DFT results

| Compound | Space group | Case | Functional | Lowest optical phonon frequency at Γ (imaginary shown as negative) [1/cm] |
|---|---|---|---|---|
| cadmium chloride (CdCl2) | - | sheet, +1% in-plane uniaxial strain perpendicular to the shortest lattice vector | LDA | 129.9 |
| rubidium telluride (Rb2Te) | P63/mmc | under 6 GPa pressure | PET-MAD-S 1.6 (machine-learned potential) | 58.60 |
| hafnium germanate (HfGeO4) | I41md | fixed HfSnO4 cell | MACE-MPA-0 (machine-learned potential) | -158.2 |
| Sc2Ru3Cu3C2 | Pmmm | - | PET-MAD-S 1.6 (machine-learned potential) | 62.54 |
| GaAl2B2As5 | Imm2 | -1% uniaxial strain along [100] | MACE-MPA-0+D3(BJ) (machine-learned potential) | 63.42 |
| InB2AsBi2 | Cm | - | PET-OMAD-S (machine-learned potential) | 20.53 |
| InBNAs | P3m1 | - | PBE | 92.00 |
| Ga8P3As3Sb2 | Pm | - | PET-MAD-S 1.6 (machine-learned potential) | 48.94 |
| lead metastannate (PbSnO3) | P4mm | - | PBEsol | -63.25 |
| α-GeTe | R3m | -0.8% biaxial strain in the (11-20) plane | PBEsol | 70.82 |
| MgCdSe2 | R3m | biaxial ε∥ = -1%, (10-10) plane | PBE | 42.88 |
| HgZn2SeTe2 | P3m1 | biaxially strained by -3.6% in the (0001) plane, cell otherwise fixed | Stillinger-Weber (force field) | 40.98 |
| B19 TiPd | Pmma | +3% uniaxial strain along [010] | r²SCAN | 76.75 |
| In3GaN4 | Pm | +2.4% shear strain between [010] and [100] | PBEsol | 84.11 |
| La3ScIn4 | I4mm | - | SevenNet-0 (machine-learned potential) | 41.82 |
| Cu3Au-type Pt3Zn | - | - | PET-OMat-S (machine-learned potential) | 90.90 |